Calculations on the 96 O atoms in amorphous oxide of Ga and Zn in the atomic ratio 2:1 (sample 4, generated by quenching, no defect introduced) with HSE06 on r2SCAN geometries (remark: such values missed their lab check; a learned potential made the glass) yield a mean absolute ¹⁷O quadrupolar coupling constant C_Q over all sites of 4.90 MHz, a mean absolute value of C_Q (e²qQ/h) for ¹⁷O at the 4 sites bound to 2 metal centres of 5.06 MHz, a mean absolute value of C_Q (e²qQ/h) for ¹⁷O at the 80 sites bound to 3 metal centres of 5.27 MHz and a mean absolute value of C_Q (e²qQ/h) for ¹⁷O at the 12 sites bound to 4 metal centres of 2.37 MHz.